{"compound": "marcasite-type RuAs2", "space_group": "Pnnm", "system": "+2% biaxial strain in the (001) plane", "method": "PBE", "remark": "without LO-TO splitting", "top zone-centre optical mode [cm^-1]": 275}
{"compound": "Hf2ZrTiO8", "space_group": "Cmm2", "system": "uniaxial strain ε = -3% along [100]", "method": "PET-MAD-S 1.6 (machine-learned potential)", "strain energy [meV atom⁻¹]": 13.80, "longitudinal stress in uniaxial tension (+) or compression (−) [GPa]": -12.45}
{"compound": "Hf6TiC7", "space_group": "R-3m", "method": "PBE", "average volume per atom [Å³ per atom]": 12.2}
{"compound": "Fe2Ni", "space_group": "I4/mmm", "system": "at 4.5 GPa", "method": "r²SCAN", "average volume per atom [Å³ per atom]": 11.2}
{"compound": "Mg4SeTe3", "space_group": "P3m1", "method": "LDA", "average volume per atom [Å³ per atom]": 30.6}
{"compound": "CdZnTe2", "space_group": "P3m1", "system": "+1% biaxial strain in the (0001) plane", "method": "PBE", "effective mass of electrons [m0]": 0.06}
{"compound": "MnFe2", "space_group": "C2/m", "method": "MACE-MPA-0 (machine-learned potential)", "remark": "doubtful", "ΔE_f [eV/atom]": 0.07}
{"compound": "PbF2", "space_group": "Fm-3m", "system": "+2.4% biaxial strain in the (001) plane, other dimensions held", "method": "PBEsol", "strain energy [meV atom⁻¹]": 9.125, "average in-plane stress (tensile positive) [GPa]": 3.976}